First-principles data

| Formula | Method | dω_max/dP [cm-1/GPa] | Mode Grüneisen parameter of the highest-frequency phonon | γ_min for phonon modes with ω ≥ 50 cm-1 | Bulk modulus [GPa] |
|---|---|---|---|---|---|
| L12 MnNi₃ | r²SCAN | 3.2 | 2.01 | 1.75 | 189 |